| Compound | Space group | System | Functional | Remark | Isotropic hyperfine interaction with the oxygen-17 nucleus [MHz] | Uniaxial hyperfine constant b of the oxygen-17 nucleus (A∥ = a + 2b) [MHz] |
|---|---|---|---|---|---|---|
| monoclinic HfO2 | P21/c | In on Hf's site next to Ta on Hf's site, charge -1, spin 1/2, about C1 symmetry, nucleus: O with 1 Hf at 2.01 Å, 1 Ta at 2.01 Å and 1 In at 2.24 Å, 2.01 Å from the atom with the most spin | r2SCAN on HSE06 geometries | in a test radical the isotropic part was over 25% off the all-electron value | 1.50 | -2.52 |